At the hybrid DFT (HSE06) level, P21/c monoclinic HfO2 with 12.5% Al and 6.25% Ti cation-site substitution and 3.12% compensating O-site vacancies (σ = 0, single SQS configuration, Hf26Al4Ti2O62) shows an average clamped static dielectric constant of 17.6, a lowest principal static κ at fixed strain of 15.3, an intermediate principal static dielectric constant at constant strain of 18.0 and an ε_max^S (static, largest principal value) of 19.4. At the transition-state theory on optB88-vdW//r2SCAN+rVV10 level, the reaction [C4H7O]* + Ru(EtCp)2 → EtCp* + [C4H7O]Ru(EtCp)* (Ru(EtCp)2 = bis(ethylcyclopentadienyl)ruthenium) at a full inhibitor layer of butanal (bound by butanal → C4H7O* + ½ H2; 6.1 per nm²), less one molecule per cell, on bare cobalt(0001) (1.47 nm² slab cell, gas phase at 10 Pa) (remark: not checked against measurements; a structure isn't fully relaxed; from a constrained structure, not a true saddle; the final products' energy is unknown; the reference layer relaxed to a lower form; with estimated vibrations) shows a log10 of the net turnover frequency in s⁻¹ at 150 °C, neglecting competing reactions of -64.9, a log10 of the net turnover frequency in s⁻¹ at 250 °C, neglecting competing reactions of -52.7 and a log10 of the net turnover frequency in s⁻¹ at 350 °C, neglecting competing reactions of -44.4. At the optB88-vdW//rev-vdW-DF2 level, on Mo(321), the step Mo(cyclo-CCHCHCHCHCH)(a) → Mo(a) + cyclo-CCHCHCHCHCH(a) (remark: this method puts whole depositions too far uphill) shows a ΔE_rxn (species adsorbed separately) of 0.35 eV. At the harmonic transition-state theory on rev-vdW-DF2 level, *Mo(NH3)F5 → *Mo(NH2)(HF)F4 on β-Mo2N(001) (Mo/N termination) (remark: this method missed its lab check on barriers; a reactant or product has no intact minimum; further bonds break past the saddle) shows a log10(k1/s⁻¹), forward step, T = 200 °C of 7.7, a log10(k1/s⁻¹), forward step, T = 300 °C of 8.7 and a log10(k1/s⁻¹), forward step, T = 400 °C of 9.4. At the PBEsol on HSE06 geometries level, interstitial C next to interstitial O in 4H-SiC (P63mc) (4H polytype, charge +1, spin 1/2, about Cs symmetry, nucleus: Si with 4 C at 1.86 to 1.88 Å, 2.76 Å from the atom with the most spin, mean of 2 alike) (remark: the isotropic part lacks core polarization) shows an isotropic hyperfine interaction with the ²⁹Si nucleus of -93.3 MHz and an anisotropic ²⁹Si hyperfine constant b (A∥ = a + 2b) of -6.14 MHz. At the r2SCAN-D4//ωB97X-D3(BJ) level, the gas-phase dissociative electron attachment e⁻ + HfCl3(OtBu) → HfCl2(OtBu)⁻ + Cl (remark: not checked against measurements) shows a thermodynamic energy threshold E_thr at 0 K of 4.57 eV. At the hybrid DFT (HSE06) level, interstitial O in amorphous In-Ga oxide (In:Ga = 2:1) (at a site where it rests at charge 0 as a peroxide ion, with O bonded to Ga at 1.96 Å, Ga at 2.23 Å, and O bonded to Ga at 1.96 Å, In at 2.28 Å) (remark: a learned potential made the glass; not checked against measurements, and a related check on crystals missed; a single hole may be bound too weakly; one site in one model) shows a (0/-) level's depth below the conduction band minimum of 0.47 eV, a (-/2-) level's depth below the conduction band minimum of 1.00 eV, a (0/-) level relative to the valence band maximum of 1.96 eV and a (-/2-) level relative to the valence band maximum of 1.44 eV. At the scalar-relativistic r2SCAN level, the isolated neutral Ar–Cu diatomic system (lowest-energy state found, separate α and β spatial orbitals) shows a 2M_S at R = 1.8 Å of 1, a 2M_S at R = 2 Å of 1, a 2M_S at R = 2.2 Å of 1, a 2M_S at R = 2.4 Å of 1, a 2M_S at R = 2.6 Å of 1 and a 2M_S at R = 2.8 Å of 1. At the DFT (PBEsol) level, the band of the scissor of BH2 bonded to two Si (one mode per cell) at the reacting site after the step BH3(g) + H* → BH2* + H2(g) (at a surface Si atom) on Si(001)-(2×1):H surface (cell covering 2.4 square nanometres) (remark: not checked against measurements; the product may have lower forms) shows a per-cell infrared absorption intensity for light polarized normal to the surface of 3.2 km/mol. At the hybrid DFT (HSE06) level, a substitutional chlorine impurity at the carbon site in monoclinic B4C (Cm) (site 2a, first coordination shell 4 × B, average site–B distance 1.56 Å) shows a ZPL (h⁺ capture at q = 0) of 2.17 eV, a relaxation energy E_rel (hole capture, initial charge 0) of 0.30 eV, a mean energy of the phonons coupled to hole capture by a centre of charge 0 of 74 meV, a classical NMP hole-capture barrier (initial charge state 0) of 2.87 eV, a peak emission energy Eem for hole capture at charge 0 (if radiative) of 1.86 eV and an emission linewidth at 300 K for hole capture by the 0 charge state of 0.37 eV. At the ωB97M-V//PBE0-D3(BJ) level, the gas-phase reaction Te(NEt2)2 → Te(NHEt)(NEt2) + C2H4 (remark: not checked against measurements) shows a single-step enthalpy barrier at 298 K of 265.6 kJ mol⁻¹, a Gibbs free energy of activation at 298 K and 1 bar (one step) of 267 kJ mol⁻¹, a Gibbs free energy of activation at 500 K and 1 bar (one step) of 268 kJ mol⁻¹ and a Gibbs free energy of activation at 700 K and 1 bar (one step) of 268 kJ mol⁻¹. According to harmonic transition-state theory on RPBE//rev-vdW-DF2, the reaction TaCp(CO)* → Ta(Cp)* + CO* on Si-terminated TaSi2(10-12) (remark: the surface itself rearranges) has a log10(k1/s⁻¹), forward step, T = 200 °C of 13.0, a log10(k1/s⁻¹), forward step, T = 300 °C of 13.1 and a log10(k1/s⁻¹), forward step, T = 400 °C of 13.1.